Task: estimate the PBE0-D3(BJ)/SMD//B3LYP-D4 result for the aqueous cleavage of the Al-O bond of Al(OH)2(H2O)-OSi(OH)3 (a cluster model of a silicate of Al) by H3PO4 (3 further explicit waters, etchant at 1 mol/L, a path on which the metal first binds the new group) (remark: this method missed its lab check; the change with temperature is unreliable; the metal has fewer neighbors than in many solids, so may react far more easily than its film; the metal may hold too few waters; ωB97M-V's barriers on metals are below measured ones; forms with a further bridge, which can be much lower, were left out).
Answer: log10 of the pseudo-first-order Eyring rate constant per bond in s⁻¹ at 80 °C and 1 mol/L etchant 7.5 and log10 of the pseudo-first-order Eyring rate constant per bond in s⁻¹ at 160 °C and 1 mol/L etchant 8.4